PBE predicts that geikielite (MgTiO3) [R-3] (remark: doubtful) has a mh* (harmonic average over directions) of 2.358 m₀.

RPBE predicts that rhombohedral ZnSc2TiO6 (zinc scandium titanium oxide) [R3, No. 146] has a mh* (harmonic average over directions) of 1.605 m₀.

rev-vdW-DF2 predicts that monoclinic WCr3O12 (tungsten chromium oxide) [Pm, No. 6] has a mh* (harmonic average over directions) of 2.248 m₀.

PBEsol predicts that tetragonal ScSi2TaO8 [I-4m2, No. 119] has a mh* (harmonic average over directions) of 2.463 m₀.

PBEsol gives HfGe2SiO8 [Cmmm] (+3.6% uniaxial strain along [010], other dimensions held) a mh* (harmonic average over directions) of 1.892 m₀ and a tension-positive uniaxial stress of 15.38 GPa.

PBE gives trigonal CsLi3S2 (cesium lithium sulfide) [P-3m1, No. 164] a mh* (harmonic average over directions) of 2.716 m₀.

r²SCAN gives a nanosheet of ZrPtS2Se2 (strained +0.8% along both in-plane axes) a mh* (harmonic average over directions) of 0.744 m₀.

PBE predicts that CsCl-type TlI [Pm-3m] has a mh* (harmonic average over directions) of 0.610 m₀, a shear modulus (VRH average) of 6.63 GPa, an E_VRH of 17.59 GPa, a C11 of 31.91 GPa and a C12 of 9.33 GPa.

PBE predicts that alpha-NaS [P-62m] (-1% uniaxial strain along [1-100]) has a mh* (harmonic average over directions) of 1.069 m₀, a total energy per atom referenced to zero strain of 0.401 meV atom⁻¹ and a tension-positive uniaxial stress of -0.424 GPa.

LDA gives tetragonal GaAl2P3 (gallium aluminum phosphide) [I-4m2, No. 119] (-1% (100) biaxial strain) a mh* (harmonic average over directions) of 0.316 m₀, a total energy per atom referenced to zero strain of 2.352 meV atom⁻¹ and a mean biaxial stress (tension positive) of -1.864 GPa.

PBEsol predicts that orthorhombic ScInN2 (scandium indium nitride) [Amm2, No. 38] has a mh* (harmonic average over directions) of 0.664 m₀.

PBE+D3 predicts that Sn2SSe3 [P-3m1] (at 0.5 GPa) has a mh* (harmonic average over directions) of 1.092 m₀.

PBE gives rhombohedral InAlO3 (indium aluminum oxide) [R32, No. 155] (remark: doubtful) a mh* (harmonic average over directions) of 1.867 m₀.

LDA gives orthorhombic BiTeBr [Pnma, No. 62] a mh* (harmonic average over directions) of 1.798 m₀.

PBEsol gives trigonal MgZnO2 (magnesium zinc oxide) [P3m1, No. 156] (+1% (10-10) biaxial strain) (remark: doubtful) a mh* (harmonic average over directions) of 0.741 m₀.

r²SCAN predicts that cubic Ba2ZrSnO6 (barium zirconium tin oxide) [Fm-3m, No. 225] (+1.2% shear deformation between [001] and [110]) (remark: doubtful) has a mh* (harmonic average over directions) of 1.230 m₀.